Simulation summary

| formula | case | functional | adsorbate net charge from Bader charge analysis [e] | work function shift upon adsorption [eV] | maximum harmonic vibrational wavenumber of the adsorbate [1/cm] |
|---|---|---|---|---|---|
| CH3 adsorbed on Rh(111) precovered with 1.9 (MeCp) per nm² | 1.57 nm² cell | rev-vdW-DF2 | -0.19 | 0.03 | 2994 |